Computed values

When the band of the skeletal bend at N bonded to two C, Hf and Ru (mixed with the rock of CH3 bonded to N; the higher in wavenumber of 2 such; 2 modes per cell) at the reacting site after the step Hf(NMe2)4 → Hf(NMe2)3* + NMe2* on clean Ru(0001) surface (slab model with a cell area of 1.0 nm²) is calculated with PBEsol (remark: not checked against measurements; the product may have lower forms), the integrated IR absorption intensity per cell, polarised along the surface normal is 2.9 km/mol. When the reaction Al* + 3 F* + NH3(g) → Al vacancy + AlF2(NH2)(g) + HF(g) at a top Al atom (originally bonded to 3 O and 3 F) on fluorinated α-Al2O3(0001) with 15.3×10¹⁴ F/cm² (in-plane supercell area: 1.37 nm2) is calculated with rev-vdW-DF2//r²SCAN+rVV10 (remark: r2SCAN+rVV10 missed its lab check on which materials etch), the ΔE_overall per atom removed is 4.83 eV. When substitutional bismuth on the nitrogen site (Bi_N) in diniobium nitride in P-31m (lowest-energy inequivalent site) is calculated with r²SCAN (remark: not checked against measurements), the dissolution energy of Bi with bulk Bi and N2 as reference states is 10.63 eV. When substitutional molybdenum on the zinc site (Mo_Zn) in zinc telluride in F-43m is calculated with r²SCAN+rVV10 (remark: the spin is unsure), the N_unpaired (q = +2) is 2, the N_unpaired (q = +1) is 3, the N_unpaired (q = -1) is 1 and the N_unpaired (q = -2) is 0.0. We ran r²SCAN on cleavage fracture on a (100) plane decorated with In_Cu substitutional defects in copper in Fm-3m (1 In per 4 primitive in-plane unit cells (planar density 3.92 × 10¹⁴ cm⁻²), electrically neutral cell, fracture plane between layers initially 1.79 Å apart) and found that its rigid-body separation energy E_sep at a crack opening of 0.25 Å is 0.231 J/m2, its rigid-body separation energy E_sep at a crack opening of 0.45 Å is 0.591 J/m2, its rigid-body separation energy E_sep at a crack opening of 0.55 Å is 0.788 J/m2, its rigid-body separation energy E_sep at a crack opening of 0.65 Å is 0.987 J/m2, its rigid-body separation energy E_sep at a crack opening of 0.9 Å is 1.450 J/m2 and its rigid-body separation energy E_sep at a crack opening of 1.4 Å is 2.133 J/m2. When the reaction GeH4(g) → GeH3* + H* (dissociative adsorption) at two neighbouring atoms of a step's edge (bare C and bare C) on 4H-polytype SiC, (0001) surface with bilayer steps, remaining dangling bonds terminated by H (2.62 nm² simulation cell) is calculated with RPBE//r²SCAN+rVV10 (remark: r2SCAN+rVV10 missed its lab check on barriers; a spin crossing wasn't calculated; its electronic state is in doubt; the saddle covers only part of the step), the activation energy from the adsorbed state is 0.23 eV, the apparent barrier referenced to separated reactants is 0.35 eV, the reverse barrier is 3.24 eV and the overall reaction barrier, maximum energy rise from any state to a subsequent state is 0.35 eV. When the reaction Ti* + 2 Ga(CH3)3(g) → [2 Ga in Ti's place, with 2 CH3 adsorbed]* + Ti(CH3)4(g) at a top Ti atom (originally bonded to 5 O) on clean anatase TiO2(101) (in-plane supercell area: 1.55 nm2) is calculated with ωB97M-V//r²SCAN+rVV10 (remark: not checked against measurements; a state may be metastable), the reaction energy for the conversion step is 1.98 eV. When substitutional manganese on the silicon site (Mn_Si) in palladium silicide in P-62m (lowest-energy inequivalent site) is calculated with PBEsol on r²SCAN geometries (remark: not checked against measurements), the dissolution energy of Mn with elemental bulk Mn and Si as reference states is 2.09 eV. We ran r²SCAN on HSE06 geometries on Sb on Hf's site in HfSiO4 in I41/amd (charge 0, spin 1/2, about D2d symmetry, nucleus: Si with 4 O at 1.62 Å, 3.01 Å from the atom with the most spin, mean of 2 alike) (remark: this charge is never the stable one; the isotropic part lacks core polarization) and found that its Si-29 contact hyperfine constant is 3.88 MHz and its ²⁹Si anisotropic hyperfine parameter b (with A∥ = a + 2b) is -0.64 MHz. When V_O near the m-ZrO2(001)/a-SiO2 interface (0.8 Å into monoclinic ZrO2 from interface 2, site bonded to 2 Zr) is calculated with HSE06 (remark: one site in one model; this method missed its lab check), the 91Zr isotropic hyperfine interaction at the main spin-bearing atom, charge state +1 is -297.3 MHz. When the aqueous cleavage of the Si-O bond of Si(OH)F2-OSiH3 (a cluster model of SiO2) by OH⁻ (6 further explicit waters, etchant at 1 mol/L, an alternative to the lowest path found, associative path) is calculated with PBE0-D3(BJ)/SMD//B3LYP-D4 (remark: this method missed its lab check), the effective activation Gibbs energy at 25 °C (maximum rise above the lowest preceding minimum, reactants included) is 54.5 kJ mol⁻¹. We ran r²SCAN+rVV10//rev-vdW-DF2 on CH3* on Mo(321) at a CH3 precoverage of 7.2 nm⁻² (periodic surface cell of 1.11 square nanometres) (remark: the same calculation in rev-vdW-DF2 missed its lab check on clean surfaces; the search may have missed a lower arrangement of the layer) and found that its surface binding energy of the adsorbate, Eb (negative if bound) is -2.29 eV and its E_ads − E_ads(clean surface), positive if weaker is 0.53 eV. When an F atom (bonded to Mo, and to La of the surface) of intact adsorbed MoF6 on bare hexagonal La2O3(0001) surface (at a coverage of 0.83/nm²) is calculated with r²SCAN ΔSCF on r²SCAN+rVV10 geometries (remark: its lab check passed, but had no case like this; partly dissociated, with a bond stretched by over 18%; at best metastable, as a reacted form is lower; a bond of the surface opens; a little less sure, as it converged slowly), the F 1s binding energy (referenced to the vacuum level of the adsorbate-free surface, calibrated to one measured line) is 689.22 eV. When the Ga(C2H5)2(CH3)···Zn(C2H5)(CH3) product complex formed by gas-phase ligand exchange between Ga(C2H5)(CH3)2 and Zn(C2H5)2 (multiplicity = 1) is calculated with ωB97X-D3(BJ), the ΔS with respect to the free reactants at 298 K and 1 bar is -192.9 J/(mol K) and the total Hirshfeld charge of the reactant 1 fragment is -0.09 e. We ran HSE06 on a Si dangling bond (backed by three C) with added SH near the interface of Al2O3 on 4H-SiC(0001) (0.9 Å inside 4H-SiC from interface 1, Al2O3/4H-SiC on the (0001) Si face) (remark: one site in one model; the passivant also bonds to other atoms; the passivant doesn't stay bonded at the defect; the defect moves or rebonds away from this site; its depth differs with its charge) and found that its net spin polarization N↑ − N↓ in charge state +2 is 0.00 Bohr magnetons. When an In atom (neighbours O at 2.15, 2.16, 2.16, 2.19 and 2.21 Å; nearest metal In at 3.25 Å; 4.23 Å from the defect) at an O vacancy holding one H (charge 0; as H on metal; the missing O was bonded to 2 In and 2 Zn; nearest metals Zn at 2.0 Å, In at 2.1 Å, In at 2.1 Å, Zn at 3.2 Å and Zn at 3.5 Å) in a-In–Ga–Zn–O with cation ratio In:Ga:Zn = 5:1:3 is calculated with r²SCAN (remark: a learned potential made the glass; it may ionize in a larger cell; this form is never the stable one in HSE06), the l = 0 component of the spin population in the atom's PAW augmentation sphere is 0.002 electrons, the p-orbital spin population in the atom's PAW sphere is 0.000 electrons and the net spin of d character in the atom's projector augmented-wave sphere is 0.000 electrons.